Formula & Space group & Theory & Remark & net spin moment [Bohr magnetons per atom] \\
\hline
Tl2MnF5·H2O & Cmcm & r²SCAN+U+rVV10 & - & 0.00 \\
Pb3Fe2F10 & Immm & r2SCAN meta-GGA & - & 0.00 \\
U2Ru5B4 & Pbam & r2SCAN meta-GGA & the magnetic order is undecided & 0.35 \\
Sr2NiCoO5 & Ima2 & r²SCAN+U & the magnetic order is undecided & 0.11 \\
BeIn2Te4 & I-42m & DFT (PBE) & - & 0.00 \\
GdTl4SbTe2 & I4/mcm & r2SCAN meta-GGA & - & 0.00 \\
Hf3NiSi3 & C2/m & r2SCAN meta-GGA & - & 0.00 \\
MgF2·4H2O & I4/m & r²SCAN+D3 & - & 0.00 \\
bismuth orthotantalate & I41/a & r²SCANh & - & 0.00 \\
phosphorus(V) oxide & P321 & r²SCAN+rVV10 & - & 0.00 \\
RbCuF4 & Cmcm & r²SCAN+rVV10 & - & 0.00 \\
Mn2Co2C & P4/mmm & DFT (PBE) & - & 0.51 \\
Cr2GeO6 & P21 & r²SCAN+U+rVV10 & - & 0.44 \\
L21 Ni2VSn & - & DFT (PBEsol) & - & 0.00 \\
ZnTiF6 & R-3 & r2SCAN meta-GGA & - & 0.00 \\
BaZn2Sb2 & P-3m1 & r2SCAN meta-GGA & - & 0.00 \\
Y2Rh3PtSi4 & P4mm & r2SCAN meta-GGA & - & 0.00 \\
K3Mo2Br3Cl6 & P1 & r²SCAN+U+rVV10 & - & 0.00 \\
tungsten sulfide tetrachloride & P-1 & DFT (PBE) & - & 0.00 \\
LaY2Ge6 & P-4m2 & r2SCAN meta-GGA & - & 0.00 \\
Fe3Al2Ge3 & P-4n2 & DFT-LDA & - & 0.00 \\
Ag2ZnGaS4 & I-4 & r2SCAN meta-GGA & - & 0.00 \\
KSrTe4 & P4/nbm & r2SCAN meta-GGA & - & 0.00 \\
AlBP2O8 & C2 & r2SCAN meta-GGA & - & 0.00 \\
cotunnite HfO2 & Pnma & HSE06 hybrid DFT & - & 0.00 \\
Fe3PdB2 & Fmm2 & r2SCAN meta-GGA & - & 1.25 \\
RbOH·2H2O & I4mm & r²SCAN+D3 & - & 0.00 \\
Ra2SrMoO6 & C2/m & DFT (PBEsol) & - & 0.00 \\
LiCrF3 & Cc & r²SCAN+U & - & 0.80 \\
zirconium monoboride & Pmmm & DFT (PBE) & - & 0.00 \\
barium thorium oxide & I4/mcm & HSE06 hybrid DFT & - & 0.00 \\
dilead silicate & P21 & DFT (PBE) & - & 0.00 \\